MACE-MPA-0 (machine-learned potential) run on NiSi2 [Fm-3m], +3.6% biaxial strain in the (111) plane, other dimensions held finished: lowest zone-center optical phonon frequency (negative if imaginary) = 223.4 cm^-1
r2SCAN+D3(BJ) run on ZnS [P6₃mc, #186], under biaxial strain of +3% in the (0001) plane, other dimensions fixed finished: strain energy per atom = 19.87 meV/atom, ⟨σ_∥⟩ (tension positive) = 5.160 GPa
PBEsol run on Sb₂ScAlO₆ [R3m, #160] finished: mean atomic volume = 12.8 A^3/atom
PBEsol run on RbMg₃ZnPAs₂ [Pmm2, #25] finished: theoretical lowest direct bandgap = 1.039 eV